DFT results

Ta2W3N4 in P63/mmc, no spin | r2SCAN meta-GGA | calculated density 16.20 g cm⁻³ | crystal binding energy relative to isolated atoms 7.05 eV/atom | D(E_F) 0.39 per eV per atom
SbAsF8 in P21/m | r²SCAN+D4 | calculated density 4.02 g cm⁻³
Pt3Tl in #221 | r2SCAN meta-GGA | calculated density 19.55 g cm⁻³ | ΔE vs. competing phases 47 meV per atom | crystal binding energy relative to isolated atoms 4.83 eV/atom | D(E_F) 0.86 per eV per atom
Sc6ZrGe in #187 | r2SCAN meta-GGA | calculated density 3.96 g cm⁻³ | ΔE vs. competing phases 192 meV per atom | crystal binding energy relative to isolated atoms 4.33 eV/atom | D(E_F) 0.99 per eV per atom
AuIn3 in #221 | r2SCAN meta-GGA | calculated density 9.00 g cm⁻³ | ΔE vs. competing phases 13 meV per atom | crystal binding energy relative to isolated atoms 2.88 eV/atom | D(E_F) 0.34 per eV per atom
BaNi2Sn2 in C2/m | r2SCAN meta-GGA | calculated density 7.01 g cm⁻³ | ΔE vs. competing phases 30 meV per atom | crystal binding energy relative to isolated atoms 3.99 eV/atom | D(E_F) 0.52 per eV per atom
HfBe in Pm-3m | r2SCAN meta-GGA | calculated density 10.32 g cm⁻³ | ΔE vs. competing phases 38 meV per atom | crystal binding energy relative to isolated atoms 5.19 eV/atom | D(E_F) 0.24 per eV per atom
sodium lanthanum oxide in #166 | r2SCAN meta-GGA | calculated density 4.00 g cm⁻³ | crystal binding energy relative to isolated atoms 5.38 eV/atom